Crystal & Symmetry & Functional & Result \\
\hline
CoO$_{8}$Se$_{2}$Sr & R$\bar{3}$ & r2SCAN+U & E_above_hull 51 meV/atom; mass density 4.67 g cm⁻³ \\
In$_{4}$Sc$_{3}$Ti & P4/mmm & DFT (r2SCAN) & CIELAB lightness 74; a* (CIELAB colour) 0.00; b* coordinate in CIELAB colour space -1; CIELAB chroma C* 1 \\
BiCdCl & Cm & r2SCAN+rVV10 & E_above_hull 88 meV/atom; atomization energy per atom 2.36 eV atom⁻¹; mass density 6.53 g cm⁻³; DFT+SOC formation energy -0.609 eV atom⁻¹ \\
AuLi$_{3}$O$_{2}$ & P4$_{2}$/mnm & r2SCAN shifted to the HSE06 gap & long-wavelength limit of the optical refractive index n$_{∞}$ 2.04; electronic part of the relative permittivity (ε$_{el}$) 4.14; real refractive index (589 nm) 2.11; long-wavelength birefringence 0.056; refractive-index anisotropy at 589 nm 0.054; Abbe coefficient 18 \\
AgBaPtSb$_{2}$ & P4/nmm & r2SCAN+rVV10 & unscreened Drude plasma frequency ħω_p 3.87 eV; minimum unscreened plasma energy over polarizations 2.68 eV; lowest plasmon energy 11.97 eV; solar-weighted absorptance of an optically thick sample 49 %; T$_{vis}$ of a 10 nm film 43 %; hyperbolic bandwidth 0.00 eV \\
Cr$_{2}$O$_{6}$Zn & C2/m & r2SCAN+U & ratio of bulk to shear moduli (K/G) 2.12; longitudinal speed of sound 4.68 km/s; shear-wave speed c$_{s}$ 2.52 km/s; average speed of sound 2.81 km/s; Θ$_{D}$ 362 K; minimum lattice thermal conductivity 1.0 W/(m·K) \\
Y8Pd2Au & C2/m & DFT (r2SCAN) & average Y Bader charge 1.11 e; average Pd Bader charge -2.94 e; average Au Bader charge -2.96 e \\
silver(II) sulfate & Pnma & DFT (r2SCAN) & hole effective mass along the b axis 1.4 mₑ; effective mass of holes in the c direction 2.9 mₑ; effective mass of holes in the a direction 5.8 mₑ \\
Sr4Fe4O11 & Pnnm & r2SCAN+U shifted to the HSE06 gap & long-wavelength limit of the optical refractive index n$_{∞}$ 3.33; electronic part of the relative permittivity (ε$_{el}$) 11.1; real refractive index (589 nm) 2.01; long-wavelength birefringence 0.735; refractive-index anisotropy at 589 nm 1.114; direct absorption onset at α = 1 μm⁻¹ 0.77 eV \\
AgBi3Se5 & C2/m & hybrid DFT (HSE06) & computed direct gap E$_{g}$^dir 0.82 eV; computed E$_{gap}$ with SO coupling 0.28 eV; computed minimum vertical band gap in the presence of SOC 0.30 eV \\
Pd8AuP2 & C2/m & DFT (r2SCAN) & ε$_{2}$^inter(3 eV) 11; ε$_{2}$^inter(5 eV) 5.8 \\
platinum(II) sulfate & Ibam & r2SCAN+rVV10 & volume 12.3 Å^3/atom \\